Calculated properties

Task: estimate the HSE06 result for substitutional P on the C site (P_{C}) in Si2CN4 (space group Aea2) (remark: this method missed its lab check on levels).
Answer: photoluminescence linewidth at 300 K for recombination of a conduction-band electron with the defect in charge state 0 0.70 eV

Q: What does DD-RSH-CAM give for substitutional Hg on the Ga site (Hg_{Ga}) in GaN (remark: a charge may not be stable; this method missed its lab check on levels)?
A: The photoluminescence linewidth at 300 K for recombination of a conduction-band electron with the defect in charge state 0 is 0.42 eV.

Q: What does HSE06 give for substitutional Ru on the Al site (Ru_{Al}) in InAl7N8 (space group Cm) (ordered alloy, Wyckoff position 4b, coordinated by 4 N at an average distance of 1.90 Å)?
A: The emission linewidth at 300 K for hole capture by the 0 charge state is 0.58 eV.

Task: estimate the HSE06 result for Fe on Cd's site in zinc-blende CdS (space group F-43m) (remark: this method missed its lab check on levels).
Answer: photoluminescence linewidth at 300 K for recombination of a conduction-band electron with the defect in charge state +1 0.36 eV